First-principles data

Hf2ZrSnS8 (C2/m, #12) by HSE06 => directionally averaged hole effective mass (harmonic mean) 0.717 m₀
ZrTi3S8 (R-3m) by GFN1-xTB (tight binding) (remark: doubtful: the gap is so narrow that the bands may be inverted) => directionally averaged hole effective mass (harmonic mean) 0.496 m₀